First-principles data

[DD-PBE0 on HSE06 geometries] wurtzite aluminum nitride [P63mc], Ti–Zn complex (Ti_Al–Zn_Al), charge +1, spin 1/2, about Cs symmetry, nucleus: Al with 4 N at 1.87 to 1.91 Å, 1.91 Å from the atom with the most spin (remark: the isotropic part lacks core polarization): isotropic component of the aluminum-27 hyperfine interaction = -24.4 MHz, b(²⁷Al) = (A_∥ − A_iso)/2 = 1.28 MHz
[HSE06] theta-alumina, oxygen divacancy (Va_O–Va_O), charge +1, spin 1/2, on the O site with 3 Al at a mean 1.83 Å and the O site with 3 Al at a mean 1.79 Å, about C1 symmetry, nucleus: Al with 5 O at 1.84 to 1.96 Å, 3.48 Å from the atom with the most spin (remark: this charge is never the stable one; the isotropic part lacks core polarization): isotropic component of the aluminum-27 hyperfine interaction = 67.1 MHz, b(²⁷Al) = (A_∥ − A_iso)/2 = 7.29 MHz